Formula, Space group, System, Theory, Remark, Isotropic ⁴⁷Ti hyperfine coupling a [MHz], Axial ⁴⁷Ti hyperfine coupling b (A∥ = a + 2b) [MHz], Quadrupole coupling eQVzz/h of ⁴⁷Ti [MHz], Field-gradient asymmetry η, Net spin on the atom (in its Voronoi cell) [electrons], Net d spin on the atom (in its PAW sphere) [electrons]
rutile titania, P4₂/mnm, "vacancy on the Ti sublattice, charge -1, spin 1/2, about C1 symmetry, nucleus: Ti with 6 O at 1.80 to 2.24 Å, 2.24 Å from the atom with the most spin", HSE06, this charge is never the stable one; the state is in doubt, 0.48, -0.45, -39.6, 0.69, 0.000, -0.001